First-principles data

## CuMgVO₄ in Cmcm, Cu-on-Mg antisite defect (Cu(Mg))
r2SCAN with HSE06 band edges results
zero phonon line (hole capture at charge -1): 1.34 eV